Calculated properties

formula  symmetry  case  theory  remark  result
NiGe  Pnma, #62  structure type MnP, lattice parameters b < a < c, [010] tensile test under uniaxial stress conditions  PBEsol  the same calculation in r2SCAN missed its lab check  ideal tensile strength (ITS, first local maximum in true stress) 13.6 GPa
Ti2N  P42/mnm, #136  anti-rutile-type structure, in tension along [001], other stresses relaxed  PBEsol  the same calculation in r2SCAN missed its lab check  ideal tensile strength (ITS, first local maximum in true stress) 42.5 GPa
HfN  Fm-3m, #225  under uniaxial tension along [111], all other stress components relaxed  RPBE  the same calculation in r2SCAN missed its lab check; in r2SCAN an instability sets in before the peak  ideal tensile strength (ITS, first local maximum in true stress) 86.1 GPa
CoAl  Pm-3m, #221  [111] tensile test under a steady hydrostatic tensile preload of 2 GPa, otherwise free to deform, stress and strain zeroed after preloading  r2SCAN  not checked against measurements; run without spin, though a magnetic state lies lower at the highest stress  ideal tensile strength (ITS, first local maximum in true stress) 32.1 GPa; engineering strain corresponding to the ideal tensile strength 25 %
RuSi  Pm-3m, #221  [100] tensile test under a steady hydrostatic tensile preload of 2 GPa, otherwise free to deform, stress and strain zeroed after preloading  PBEsol  not checked against measurements; in r2SCAN an instability sets in before the peak  ideal tensile strength (ITS, first local maximum in true stress) 27.1 GPa; engineering strain corresponding to the ideal tensile strength 10 %
Cu  Fm-3m, #225  periodically ordered alloy containing 1 Zr_Cu per 16 Cu lattice sites, charge-neutral Cu15Zr supercell (Fmmm) under uniaxial tensile stress along [110]  r2SCAN  not checked against measurements; earlier instabilities weren't tested  ideal tensile strength (ITS, first local maximum in true stress) 3.44 GPa; engineering strain corresponding to the ideal tensile strength 6.2 %; Δσ_ideal/σ_ideal(pure host) -36.7 %
GaSb  F-43m  under a constant hydrostatic pressure of 8 GPa, in tension along [111], other stresses relaxed, stress and strain counted from the hydrostatic state  HSE06 on r²SCAN geometries  not checked against measurements; a rough estimate, from a coarse k-mesh  theoretical tensile strength (estimated at the strain of the r2SCAN stress peak) 18.6 GPa
W  Im-3m, #229  periodically ordered alloy containing 1 Os_W per 16 W lattice sites, uncharged W15Os ordered cell, symmetry Pm-3m, pulled along [100] under uniaxial stress  PBEsol  not checked against measurements; earlier instabilities weren't tested  ideal tensile strength (ITS, first local maximum in true stress) 26.1 GPa; engineering strain corresponding to the ideal tensile strength 11.7 %; Δσ_ideal/σ_ideal(pure host) -12.5 %
TiN  Fm-3m, #225  periodically ordered alloy containing 1 B_N per 8 N lattice sites, neutral Ti8N7B cell of symmetry Fm-3m, in tension along [100], other stresses relaxed  RPBE  not checked against measurements; earlier instabilities weren't tested; the pure host has one before its peak  ideal tensile strength (ITS, first local maximum in true stress) 25.8 GPa; engineering strain corresponding to the ideal tensile strength 15 %; Δσ_ideal/σ_ideal(pure host) -2.3 %
P  Cmce, #64  black phosphorus structure, a < c < b, uniaxial tension along [100], other stresses relaxed  rev-vdW-DF2  the same calculation in r2SCAN+rVV10 missed its lab check; in r2SCAN+rVV10 an instability sets in before the peak  ideal tensile strength (ITS, first local maximum in true stress) 17.5 GPa
Mo  Im-3m  ordered alloy with Pb on 1 of 16 Mo sites, neutral Mo15Pb cell of symmetry Pm-3m, in tension along [100], other stresses relaxed  r2SCAN  not checked against measurements; earlier instabilities weren't tested  ideal tensile strength (ITS, first local maximum in true stress) 22.1 GPa; engineering strain corresponding to the ideal tensile strength 12.5 %; Δσ_ideal/σ_ideal(pure host) -30.0 %
SiC  P63mc, #186  wurtzite, uniaxial tension along [0001], all other stress components relaxed  PBEsol  the same calculation in r2SCAN missed its lab check  ideal tensile strength (ITS, first local maximum in true stress) 48.2 GPa